DFT results

* (100) TiZrN surface (Pmn2<sub>1</sub>, #31), 4.7 Å slab: r2SCAN meta-GGA density of states within about 0.2 eV of the Fermi level 0.951 states/eV per atom